rev-vdW-DF2 gives the band of the O-H stretch of weakly hydrogen-bonded OH bonded to Si (one mode per cell) at the reacting site after the step Mo(CO)6 → Mo(CO)5* + CO on α-cristobalite SiO$_{2}$(101) surface with 4.9 single silanol groups per nm² (supercell cross-section 1.6 nm²) (remark: not checked against measurements; the product may have lower forms) an infrared intensity per cell for polarization perpendicular to the surface of 37 km/mol.
rev-vdW-DF2 gives the band of the Mo-Cl stretch of Cl bonded to Mo (mixed with the motion of the slab's own bonds; one mode per cell) at the reacting site after the step Si-H* + MoO2Cl2 → Si-MoO2Cl* + HCl on H–Si(110) (one Si–H bond per surface Si) (supercell cross-section 1.3 nm²) (remark: not checked against measurements; the product may have lower forms) an infrared intensity per cell for polarization perpendicular to the surface of 9.2 km/mol.